Simulation summary

Sc₃Pd₂Ni in P4/mmm; DFT-PBEsol; electrical resistivity at 300 K: 11.3 uOhm cm
BaPd₂P₂ in P4/mmm; DFT-r2SCAN; electrical resistivity at 300 K: 18.1 uOhm cm
Ti₆GaO in R3̄; DFT-r2SCAN; electrical resistivity at 300 K: 93.5 uOhm cm
AuCuGa₄ in P4/mmm; DFT-r2SCAN; electrical resistivity at 300 K: 10.7 uOhm cm
MgInCu4 in F-43m; DFT-PBEsol; electrical resistivity at 300 K: 8.5 uOhm cm
HfTa₄NbC₆ in P3m1; DFT-r2SCAN; electrical resistivity at 300 K: 28.5 uOhm cm
HfCuAl2 in P4/mmm; DFT-PBEsol; electrical resistivity at 300 K: 12.0 uOhm cm
ZrCo2P2 in P-3m1; DFT-r2SCAN; electrical resistivity at 300 K: 39.2 uOhm cm
W3Ti in Pmm2, on the lattice of W3Mo; DFT-PBEsol; electrical resistivity at 300 K: 57.2 uOhm cm
TiVAl2 in P4/mmm; DFT-PBEsol; electrical resistivity at 300 K: 19.7 uOhm cm
Zr₃CN₂ in P3̄m1, keeping the Ti₃CN₂ lattice; DFT-PBEsol; electrical resistivity at 300 K: 6.1 uOhm cm
SrCuIn3 in I4mm; DFT-r2SCAN; electrical resistivity at 300 K: 12.4 uOhm cm
Au₂Al in Cmc2₁; DFT-PBEsol; electrical resistivity at 300 K: 11.5 uOhm cm [expt.: Au2Al (phase not stated): resistivity 13.1 μΩ cm]
MoNiAl in Imma; DFT-r2SCAN; electrical resistivity at 300 K: 34.1 uOhm cm
La3ScS4 in Cmmm, on the lattice of La3YS4; DFT-PBEsol; electrical resistivity at 300 K: 26.5 uOhm cm
CaNiCuSi in P6₃mc; DFT-PBEsol; electrical resistivity at 300 K: 8.9 uOhm cm
TiRuPt in P63/mmc; DFT-PBEsol; electrical resistivity at 300 K: 31.3 uOhm cm
La₂Rh₃Ge in R3̄m; DFT-r2SCAN; electrical resistivity at 300 K: 29.1 uOhm cm
In₂NAs in P3m1; DFT-r2SCAN (remark: doubtful); electrical resistivity at 300 K: 60.9 uOhm cm
SrZrPt₂Zn₂ in P3̄m1; DFT-PBEsol; electrical resistivity at 300 K: 37.2 uOhm cm
HfWSi in Fmmm; DFT-r2SCAN; electrical resistivity at 300 K: 47.2 uOhm cm
BaYSb in P4/nmm, keeping the BaCaSb lattice; DFT-PBEsol (remark: doubtful); electrical resistivity at 300 K: 203.8 uOhm cm
rocksalt hafnium mononitride in Fm3̄m; DFT-r2SCAN; electrical resistivity at 300 K: 15.6 uOhm cm [expt.: resistivity 33 μΩ cm (cubic, 298 K)]
NbLiCu₄ in F4̄3m, keeping the NbPdCu₄ lattice; DFT-PBEsol; electrical resistivity at 300 K: 46.3 uOhm cm
YCuGa₅ in P4/mmm; DFT-PBEsol; electrical resistivity at 300 K: 20.6 uOhm cm
SrPd₇ in Fm3̄m, keeping the CaPd₇ lattice; DFT-r2SCAN; electrical resistivity at 300 K: 18.6 uOhm cm
TaSiC₂ in Pmn2₁; DFT-r2SCAN; electrical resistivity at 300 K: 68.8 uOhm cm
V₂CuGa in P4/mmm; DFT-PBEsol; electrical resistivity at 300 K: 17.8 uOhm cm
CaCuPN in P4/nmm; DFT-PBEsol; electrical resistivity at 300 K: 13.2 uOhm cm
Mo2RhCu in Pmmm, on the lattice of Mo2RhPt; DFT-r2SCAN; electrical resistivity at 300 K: 21.4 uOhm cm
TaTiSi₄ in Amm2; DFT-PBEsol; electrical resistivity at 300 K: 31.0 uOhm cm
AlB2-type tantalum diboride in P6/mmm; DFT-PBEsol (remark: doubtful: two programs disagree under PBEsol); electrical resistivity at 300 K: 9.5 uOhm cm [expt.: resistivity 37.4 μΩ cm (hexagonal)]